First-principles data

inward diffusion of P at the Mo(111) surface, 1.9 P atoms/nm², from its most stable site on the surface to that 2.15 to 4.3 Å deep by rev-vdW-DF2 + harmonic transition-state theory (remark: not checked against measurements; run without spin, though it may be magnetic; the saddle leads to a state with a displaced host atom) => log₁₀ k (T = 200 °C, k in s⁻¹) -49.7, log₁₀ k (T = 300 °C, k in s⁻¹) -38.9, log₁₀ k (T = 400 °C, k in s⁻¹) -31.4
F diffusion toward the bulk at the Sc-terminated ScSi(010) surface, axes c < a < b, the most weakly bound atom of an adsorbed layer of 10.3 F atoms/nm² (6 per cell), with the others left on the surface, from its most stable site up to 2.15 Å deep to that 2.15 to 4.3 Å deep by BEEF-vdW + harmonic transition-state theory on rescaled rev-vdW-DF2 geometries and vibrations (remark: not checked against measurements; metastable, as a structure with another adatom moved lies lower; a whole plane shifted sideways, so it may depend on the slab's size; a lower minimum on the outer side makes the barrier from there higher; the saddle leads to a state with a displaced host atom; the saddle leads to a state with another adatom moved) => log₁₀ k (T = 200 °C, k in s⁻¹) -1.3, log₁₀ k (T = 300 °C, k in s⁻¹) 1.1, log₁₀ k (T = 400 °C, k in s⁻¹) 2.8
B out-diffusion at the stepped Ru(10-15) surface, 1.0 B atoms/nm², from the most stable subsurface site within 2.15 Å of the surface to the most stable surface site by RPBE + harmonic transition-state theory on rescaled rev-vdW-DF2 geometries and vibrations (remark: not checked against measurements; the highest saddle may be that of a move along the surface; the saddle leads to a state with a displaced host atom) => log₁₀ k (T = 200 °C, k in s⁻¹) 5.4, log₁₀ k (T = 300 °C, k in s⁻¹) 6.7, log₁₀ k (T = 400 °C, k in s⁻¹) 7.7
inward diffusion of H at the Mo/Si-terminated tetragonal MoSi$_{2}$(110) surface, H coverage 1.9 atoms/nm², from the most stable subsurface site up to 2.15 Å deep to the most stable site at 2.15–4.3 Å depth, tunneling neglected by rev-vdW-DF2 + harmonic transition-state theory (remark: not checked against measurements) => log₁₀ k (T = 200 °C, k in s⁻¹) 6.7, log₁₀ k (T = 300 °C, k in s⁻¹) 7.8, log₁₀ k (T = 400 °C, k in s⁻¹) 8.6